HISS predicts that an O vacancy near the interface of amorphous Al2O3 on amorphous SiO2 (4.4 Å into the amorphous Al2O3 from interface 1, at a site bonded to 3 Al) (remark: one site in one model; shallow levels aren't counted; a lower structure may be missing) has an energetically favored charge state with the Fermi level at the top of the valence band of amorphous Al2O3 of 2 e and a stable charge state at the CBM of amorphous Al2O3 of -2 e.